Simulation summary

Compound; Symmetry; measured; Functional; Remark; E_f [eV per atom]
monoclinic HfTa3Pd2Si4; Cm, No. 8; -; HSE06; -; -0.77
cubic ScZrF6; Fm-3m, No. 225; -; LDA; -; -3.88
tetragonal TiCo2Al3; P4/mmm, No. 123; -; r2SCAN; -; -0.50
orthorhombic InGa6P7; Imm2, No. 44; -; LDA; -; -0.39
monoclinic Sr2Ni2In5Sn; C2, No. 5; -; HSE06; -; -0.38
trigonal Cd6Se3Te2S; P31m, No. 157; -; PET-MAD-S 1.6 (machine-learned potential); -; -0.70
ScInS2; R-3m; -; r2SCAN; -; -1.51
tetragonal TaRu5; P4/mmm, No. 123; -; HSE06; -; 0.06
rhombohedral AuCuF6; R-3, No. 148; -; SG4; -; -1.10
Zn2LaAs2; P-3m1; -; LDA; -; -0.67
trigonal HfNb2Ru3N6; P312, No. 149; -; r2SCAN-L; -; -0.52
tetragonal Y3Li2Ag; P4/mmm, No. 123; -; PBEsol; -; -0.02
tetragonal Ag2CuSbS4; I-42m, No. 121; -; LDA; -; -0.20
triclinic KHgBiBr3Cl3; P1, No. 1; -; r2SCAN+D4; doubtful: it includes the strain energy of another functional's geometry; -1.25
SnPt2S2Te3Se; Cm; -; r2SCAN+D3(BJ); -; -0.43
orthorhombic zinc orthostannate (Zn2SnO4); Cmmm, No. 65; -; PBEsol; -; -1.55
orthorhombic Cd2HgZnSTe3; Amm2, No. 38; -; r2SCAN; -; -0.47
cubic NaRa2O6Cl; Fm-3m, No. 225; -; PBEsol; -; -1.28
AgPF4; P4/mmm; -; RPA@r2SCAN; -; -1.24
monoclinic silver diphosphide (AgP2); P2_1/c, No. 14; formation enthalpy -0.155 eV/atom (298 K); PET-MAD-S 1.6 (machine-learned potential); -; -0.04
rhombohedral NaIrS2; R-3m, No. 166; -; r2SCAN; -; -0.87
orthorhombic IrRu2; Immm, No. 71; -; HSE06; -; 0.03
CuBSSe; Cc; -; HSE06; -; -0.35
tetragonal K2Mg2PSb; P4mm, No. 99; -; PET-OMat-S (machine-learned potential); -; -0.59
In3AlAs4; P-4m2; -; r2SCAN; -; -0.44
hexagonal KAlSi; P-6m2, No. 187; -; PBEsol; -; -0.02
SrMoF6; I4/m; -; r2SCAN; -; -3.26
monoclinic Sc6BiSbPS3; C2, No. 5; -; r2SCAN; -; -1.63
orthorhombic WGeSi; Cmmm, No. 65; -; r2SCAN+SOC; -; -0.04
cubic VRuBi; F-43m, No. 216; -; r2SCAN; -; 0.09
AgSi; Immm; -; MACE-MPA-0 (machine-learned potential); -; 0.24
orthorhombic Ta2Mn2Ir3Rh; Fmmm, No. 69; -; AM05; doubtful: it includes the strain energy of another functional's geometry; -0.41